DFT results

SnTe5, (100) film, about 11 Å thick, with Se for the outermost Te / DFT-PBEsol / vacuum work function 5.5 eV
Pt, (10-10) film, ~10 Å thick, outermost Pt replaced by Ir / DFT-PBEsol / vacuum work function 5.7 eV
Sc2CoSi2 (010) (C2/m, No. 12), 5.9 Å thick layer / DFT-HSE06 / vacuum work function 4.0 eV
CoTi2Ge2 (100) (P4/mbm, No. 127), 6.1 Å thick layer / DFT-r2SCAN / vacuum work function 4.2 eV
ThC, (001) film, about 8 Å thick / PBEsol+SOC / vacuum work function 2.7 eV
PtPd5GeSi2 (010) (Amm2, No. 38), 22.3 Å thick layer / HSE12s / vacuum work function 4.6 eV
Pd3NiSb8 (0001) (R-3, No. 148), 3.7 Å thick layer / DFT (LDA) (remark: doubtful) / vacuum work function 4.6 eV
FeCu8 (001) (I4/mmm, No. 139), 5.3 Å thick layer / DFT-r2SCAN (remark: not the ground state) / vacuum work function 4.6 eV